Calculated properties

Task: estimate the r²SCAN result for the 193Ir Mössbauer parameters of Ag₅IrSc₆ [Cmmm].
Answer: quadrupole splitting (QS) at the Ir site -0.68 mm/s, Ir-site Vzz -4.25 ×10²¹ V/m² and EFG asymmetry parameter η at the Ir site 0.45

Task: estimate the r²SCAN result for the 197Au Mössbauer spectrum of Ba6Rh2Au [C2/m].
Answer: quadrupole splitting (QS) at the Au site -2.18 mm/s, Au-site Vzz -19.8 ×10²¹ V/m² and EFG asymmetry parameter η at the Au site 0.49

Q: What does r²SCAN give for the 193Ir Mössbauer spectrum of FeIr2Al8 [Immm]?
A: The quadrupole splitting (QS) at the Ir site is -1.86 mm/s, the Ir-site Vzz is -11.8 ×10²¹ V/m² and the EFG asymmetry parameter η at the Ir site is 0.41.

Task: estimate the r²SCAN result for the 193Ir Mössbauer parameters of In₄PdIrSr₂ [Amm2].
Answer: quadrupole splitting (QS) at the Ir site 2.52 mm/s, Ir-site Vzz 16.2 ×10²¹ V/m² and EFG asymmetry parameter η at the Ir site 0.23

Task: estimate the r²SCAN result for the 197Au Mössbauer parameters of InAuNi₂ [I-4m2].
Answer: quadrupole splitting (QS) at the Au site 0.81 mm/s, Au-site Vzz 7.60 ×10²¹ V/m² and EFG asymmetry parameter η at the Au site 0.00

Q: What does r²SCAN give for the 197Au Mössbauer spectrum of RhPt6Au [P4/mmm]?
A: The quadrupole splitting (QS) at the Au site is 0.33 mm/s, the Au-site Vzz is 3.15 ×10²¹ V/m² and the EFG asymmetry parameter η at the Au site is 0.00.

Q: What does r²SCAN give for the 193Ir Mössbauer parameters of IrTa₄ [I4/m]?
A: The quadrupole splitting (QS) at the Ir site is 3.40 mm/s, the Ir-site Vzz is 22.1 ×10²¹ V/m² and the EFG asymmetry parameter η at the Ir site is 0.00.

Task: estimate the r²SCAN result for the 193Ir Mössbauer parameters of Sn₂IrNiSr [I-4m2].
Answer: quadrupole splitting (QS) at the Ir site -1.35 mm/s, Ir-site Vzz -8.76 ×10²¹ V/m² and EFG asymmetry parameter η at the Ir site 0.00

Task: estimate the r²SCAN result for the 197Au Mössbauer parameters of ZnAu₄AgMg₂ [P4/mmm].
Answer: quadrupole splitting (QS) at the Au site 0.43 mm/s, Au-site Vzz 3.80 ×10²¹ V/m² and EFG asymmetry parameter η at the Au site 0.63

Task: estimate the r²SCAN result for the 193Ir Mössbauer spectrum of Sc3IrGa3 [C2/m].
Answer: quadrupole splitting (QS) at the Ir site -3.19 mm/s, Ir-site Vzz -19.9 ×10²¹ V/m² and EFG asymmetry parameter η at the Ir site 0.52

Q: What does r2SCAN+rVV10 give for the 193Ir Mössbauer parameters of IrBaB [P4/nmm]?
A: The quadrupole splitting (QS) at the Ir site is 5.33 mm/s, the Ir-site Vzz is 34.6 ×10²¹ V/m² and the EFG asymmetry parameter η at the Ir site is 0.00.

Task: estimate the r²SCAN result for the 193Ir Mössbauer parameters of IrMoV₁₄ [P4/mmm].
Answer: quadrupole splitting (QS) at the Ir site -0.07 mm/s

Q: What does r²SCAN give for the 197Au Mössbauer parameters of AuAgSr [P-6m2]?
A: The quadrupole splitting (QS) at the Au site is 2.45 mm/s, the Au-site Vzz is 23.1 ×10²¹ V/m² and the EFG asymmetry parameter η at the Au site is 0.00.

Q: What does r²SCAN give for the 193Ir Mössbauer parameters of Cu₂IrNi [P4mm]?
A: The quadrupole splitting (QS) at the Ir site is 0.35 mm/s, the Ir-site Vzz is 2.29 ×10²¹ V/m² and the EFG asymmetry parameter η at the Ir site is 0.00.

Task: estimate the r2SCAN+rVV10 result for the 197Au Mössbauer parameters of AuYSrTe₃ [Cmcm].
Answer: quadrupole splitting (QS) at the Au site 0.73 mm/s, Au-site Vzz 6.38 ×10²¹ V/m² and EFG asymmetry parameter η at the Au site 0.68

Q: What does r²SCAN give for the 193Ir Mössbauer spectrum of IrCu5 [C2/m]?
A: The quadrupole splitting (QS) at the Ir site is 0.78 mm/s, the Ir-site Vzz is 4.96 ×10²¹ V/m² and the EFG asymmetry parameter η at the Ir site is 0.39.

Q: What does r²SCAN give for the 197Au Mössbauer parameters of Au₂PtCs₅ [Pbam]?
A: The quadrupole splitting (QS) at the Au site is 0.22 mm/s, the Au-site Vzz is 1.96 ×10²¹ V/m² and the EFG asymmetry parameter η at the Au site is 0.53.

Q: What does r²SCAN give for the 193Ir Mössbauer parameters of PbIr₂Ce₂ [P4/mbm]?
A: The quadrupole splitting (QS) at the Ir site is 4.21 mm/s, the Ir-site Vzz is 26.8 ×10²¹ V/m² and the EFG asymmetry parameter η at the Ir site is 0.34.

Q: What does r²SCAN give for the 193Ir Mössbauer parameters of IrPtMgO₆ [P-31c]?
A: The quadrupole splitting (QS) at the Ir site is 1.00 mm/s, the Ir-site Vzz is 6.47 ×10²¹ V/m² and the EFG asymmetry parameter η at the Ir site is 0.04.

Q: What does r²SCAN give for the 197Au Mössbauer parameters of SnAuY₂ [Amm2]?
A: The quadrupole splitting (QS) at the Au site is -1.05 mm/s, the Au-site Vzz is -9.10 ×10²¹ V/m² and the EFG asymmetry parameter η at the Au site is 0.73.

Task: estimate the r²SCAN result for the 193Ir Mössbauer parameters of IrU₃Rb₂O₁₂ [R-3m].
Answer: quadrupole splitting (QS) at the Ir site -3.94 mm/s, Ir-site Vzz -25.6 ×10²¹ V/m² and EFG asymmetry parameter η at the Ir site 0.04

Q: What does r2SCAN+rVV10 give for the 193Ir Mössbauer parameters of IrLa₆P₂Se₃ [C2/m]?
A: The quadrupole splitting (QS) at the Ir site is 3.36 mm/s, the Ir-site Vzz is 21.1 ×10²¹ V/m² and the EFG asymmetry parameter η at the Ir site is 0.45.

Task: estimate the r²SCAN result for the 197Au Mössbauer parameters of Zn₆AuAg₂ [C2/m].
Answer: quadrupole splitting (QS) at the Au site 1.59 mm/s, Au-site Vzz 14.7 ×10²¹ V/m² and EFG asymmetry parameter η at the Au site 0.34

Q: What does r²SCAN give for the 197Au Mössbauer parameters of AuPdRhTi [Pmmm]?
A: The quadrupole splitting (QS) at the Au site is -1.11 mm/s, the Au-site Vzz is -9.21 ×10²¹ V/m² and the EFG asymmetry parameter η at the Au site is 0.92.